{"formula": "monoclinic Si₆CGe₅", "sg": "Pm, no. 6", "case": "Sn-for-Ge substitution (site 2 of 5), substituted fraction x = 1/20", "xc": "DFT-PBEsol", "density of states within about 0.4 eV of the Fermi level [states/eV per atom]": 0.107}
{"formula": "hexagonal Ti₅CuSb₃", "sg": "P6₃/mcm, no. 193", "xc": "GAM", "density of states within about 0.4 eV of the Fermi level [states/eV per atom]": 0.788}
{"formula": "MnPt14Pd", "sg": "P4/mmm", "case": "neutral Pt vacancy (site 4 of 5), 32-atom cell", "xc": "DFT (r2SCAN)", "density of states within about 0.4 eV of the Fermi level [states/eV per atom]": 1.229, "spin polarisation near the Fermi level [%]": 6.28, "largest spin moment on one atom [μB]": 4.171}
{"formula": "B20 PdAl", "xc": "HSEsol", "density of states within about 0.4 eV of the Fermi level [states/eV per atom]": 0.231}
{"formula": "rock-salt ZrN", "sg": "Fm-3m", "xc": "HSEsol", "density of states within about 0.4 eV of the Fermi level [states/eV per atom]": 0.268}
{"formula": "hexagonal YRh₂Sn", "sg": "P6₃/mmc, no. 194", "case": "In-for-Sn substitution, substituted fraction x = 1/8", "xc": "DFT-PBEsol", "density of states within about 0.4 eV of the Fermi level [states/eV per atom]": 0.752}
{"formula": "tetragonal SrPtCuAs₂", "sg": "P4/nmm, no. 129", "case": "neutral native As interstitial, cell size N_atoms = 30", "xc": "TM", "density of states within about 0.4 eV of the Fermi level [states/eV per atom]": 0.293}
{"formula": "LaYGaAl", "sg": "F-43m", "case": "neutral Y vacancy, 32-atom cell", "xc": "r²SCAN+SOC", "density of states within about 0.4 eV of the Fermi level [states/eV per atom]": 0.520}
{"formula": "monoclinic La₄CSe₃", "sg": "P2/c, no. 13", "case": "neutral Se on the C site, cell size N_atoms = 32", "xc": "r²SCAN+D3(BJ)-ATM", "density of states within about 0.4 eV of the Fermi level [states/eV per atom]": 0.415}
{"formula": "monoclinic BaCa₃Al₈", "sg": "Cm, no. 8", "case": "In-for-Al substitution (site 2 of 4), substituted fraction x = 1/24", "xc": "DFT (r2SCAN)", "density of states within about 0.4 eV of the Fermi level [states/eV per atom]": 0.475}
{"formula": "rhombohedral TaMoS₄", "sg": "R3m, no. 160", "case": "neutral interstitial H atom, cell size N_atoms = 24", "xc": "MS0", "density of states within about 0.4 eV of the Fermi level [states/eV per atom]": 0.235}
{"formula": "monoclinic Hf₂Zr₄Pt₃AuNi₂Al₆", "sg": "Cm, no. 8", "xc": "DFT (LDA)", "density of states within about 0.4 eV of the Fermi level [states/eV per atom]": 0.484}
{"formula": "hexagonal Mn₃Ge", "sg": "P6₃/mmc, no. 194", "case": "Be-for-Ge substitution, 25% Be doping", "xc": "DFT (r2SCAN)", "density of states within about 0.4 eV of the Fermi level [states/eV per atom]": 0.706, "spin polarisation near the Fermi level [%]": -36.40, "net spin moment of the cell [μB]": 40.84, "largest spin moment on one atom [μB]": 3.554}
{"formula": "orthorhombic La₃Ni₂Si₃", "sg": "Cmcm, no. 63", "xc": "DFT (LDA)", "density of states within about 0.4 eV of the Fermi level [states/eV per atom]": 0.741}
{"formula": "Ti2CoGa", "sg": "P4/mmm", "xc": "DFT-PBEsol", "density of states within about 0.4 eV of the Fermi level [states/eV per atom]": 1.026}
{"formula": "monoclinic Ru₂Co₃Ni", "sg": "Pm, no. 6", "case": "neutral interstitial B atom, cell size N_atoms = 36", "xc": "GAM", "density of states within about 0.4 eV of the Fermi level [states/eV per atom]": 1.142, "spin polarisation near the Fermi level [%]": -30.26, "net spin moment of the cell [μB]": 38.67, "largest spin moment on one atom [μB]": 1.917}
{"formula": "PtInF6", "sg": "P-1", "xc": "DFT-PBEsol", "remark": "doubtful: the average over energy may be far from the value at the Fermi level itself, and can even change the other way", "density of states within about 0.4 eV of the Fermi level [states/eV per atom]": 0.330}
{"formula": "CuAg", "sg": "Pmma", "xc": "SCAN", "density of states within about 0.4 eV of the Fermi level [states/eV per atom]": 0.308}
{"formula": "trigonal Hf₆C", "sg": "P3̄1m, no. 162", "case": "neutral C vacancy, cell size N_atoms = 28", "xc": "DFT (r2SCAN)", "remark": "doubtful: the average over energy may be far from the value at the Fermi level itself, and can even change the other way", "density of states within about 0.4 eV of the Fermi level [states/eV per atom]": 0.677}
{"formula": "hexagonal HfZrCS", "sg": "P6̄m2, no. 187", "case": "neutral native C interstitial, cell size N_atoms = 32", "xc": "r²SCAN+SOC", "density of states within about 0.4 eV of the Fermi level [states/eV per atom]": 0.244}
{"formula": "BaPtCu", "sg": "P-6m2", "case": "Sr substituting for Ba, 1 in 8", "xc": "DFT (r2SCAN)", "density of states within about 0.4 eV of the Fermi level [states/eV per atom]": 0.396}
{"formula": "monoclinic Zr₂GaSeS₃", "sg": "C2/m, no. 12", "xc": "BLYP", "density of states within about 0.4 eV of the Fermi level [states/eV per atom]": 0.335}
{"formula": "hexagonal ScRh₃B₄", "sg": "P6₃/m, no. 176", "case": "Y-for-Sc substitution, substituted fraction x = 1/4", "xc": "vdW-DF2", "density of states within about 0.4 eV of the Fermi level [states/eV per atom]": 0.193}
{"formula": "monoclinic Mo₈P₅", "sg": "Pm, no. 6", "case": "Sb-for-P substitution (site 3 of 5), substituted fraction x = 1/10", "xc": "GAM", "density of states within about 0.4 eV of the Fermi level [states/eV per atom]": 0.638}